First-principles data

1. La2InGa3Al4 [Amm2], -0.8% uniaxial strain along [001]: DFT (PBEsol) (remark: without LO-TO splitting) highest phonon wavenumber at q = 0 (without LO–TO splitting) 295 cm^-1
2. AgNCO [Cmcm], biaxially strained by -2% in the (100) plane: HSE06+D3 (remark: doubtful: it relaxed to a cell whose proportions differ from the given one's by over 8%; without LO-TO splitting) highest phonon wavenumber at q = 0 (without LO–TO splitting) 2292 cm^-1
3. MgGeO2 [P63mc]: rVV10 (remark: without LO-TO splitting) highest phonon wavenumber at q = 0 (without LO–TO splitting) 594 cm^-1
4. V3PdCu [I4mm]: DFT (PBEsol) (remark: without LO-TO splitting) highest phonon wavenumber at q = 0 (without LO–TO splitting) 316 cm^-1